Computed values

Cu2Sb-type MnAlGe (space group P4/nmm), neutral Mn vacancy, Mn-rich
functional: r2SCAN
formation energy: 0.81 eV

CaSiTeO6 (space group P312), (11-20) surface, ending in O over O and O, from the bulk band edges
functional: HSE06
electron affinity: 3.63 eV

α-Y2TiO5, antisite Ti on the Y sublattice (Ti_Y), site 4c at 0.14 0.25 0.56
functional: r2SCAN with HSE06 band edges
emission width at 300 K (hole capture at charge 0): 0.67 eV

TiCrAs2 (space group P-3m1, #164), (10-10) facet, As termination above Ti
functional: r2SCAN
outer atoms move out from slab middle (As): 0.01 Å

CaCo0.75Mg0.25Si2O6 (space group C2/c), random alloy
functional: r2SCAN+U
mean sizes of spin moments in atomic spheres (Co): 2.63 μB

BaSr2O3 (space group P-3m1, #164), substitutional Ni on the Sr site (Ni_Sr)
functional: r2SCAN with HSE06 band edges
unpaired electrons (charge +1): 3
unpaired electrons (charge 0): 2
unpaired electrons (charge -1): 1
unpaired electrons (charge -2): 0.00

GaP2O6F (space group C2/c, #15), (110) facet, O termination above PO
functional: r2SCAN
outer atoms move out from slab middle (O): 0.11 Å

Cu2ZnSnSe3S (space group P1, #1), small hole polaron
functional: r2SCAN
remark: no self-trapped carrier was found
trapping energy: 0.00 eV

Sc4As3Se (space group Cmmm, #65), (110) facet, half a plane of AsSe termination above 2 Sc
functional: r2SCAN
work function: 4.85 eV

YIr3B2 (space group P6/mmm, #191), (10-10) facet, YIr termination above B
functional: r2SCAN
work function: 4.75 eV

Ag2Te4O11 (space group P-1, #2), (100) facet, O (out of AgTeO4) termination above half a plane of Ag2Te2, O, O, AgTeO3 (out of AgTeO4) and 3 O, from the bulk band edges
functional: r2SCAN
ionization energy: 6.14 eV

ordered Hf0.5Zr0.5O2 (space group Pc, #7), Ga–La defect pair (Ga_Hf–La_Zr), an ordered alloy
functional: r2SCAN
remark: some electrons of Ga_Hf–La_Zr(-4) may be the host's own; the host may rearrange around Ga_Hf–La_Zr(-4)
metastable transition level above valence band (-3/-4): 4.58 eV

Ba2MgAs2 (space group Cmc21, #36), Ba self-interstitial (Ba_i)
functional: r2SCAN+rVV10 with HSE06 band edges
remark: further charges may be stable
zero phonon line (hole capture at charge +1): 1.25 eV
relaxation energy (hole capture at charge +1): 0.24 eV
mean phonon energy (hole capture at charge +1): 16 meV
lower bound on the Huang Rhys factor (hole capture at charge +1): 14.9
classical barrier to nonradiative capture (hole capture at charge +1): 1.09 eV
emission peak if radiative (hole capture at charge +1): 1.01 eV

orthorhombic Si2N2O, migration of the Fe interstitial, q=0, unpaired electrons: 2
functional: HSE06
migration barrier (along [0 0 1]): 0.52 eV

β-Au2Al, (010) facet, Au termination above Al
functional: r2SCAN
surface energy: 1.16 J/m2

ferroelectric orthorhombic HfO2, F–Mg defect pair (F_O–Mg_Hf)
functional: r2SCAN
remark: the host may rearrange around F_O–Mg_Hf(+2); a lower state of F_O–Mg_Hf(+2) may be missing; the host may rearrange around Mg_Hf(+1)
binding energy (positive if they attract) (F_O(+1) + Mg_Hf(+1) → F_O–Mg_Hf(+2)): 0.41 eV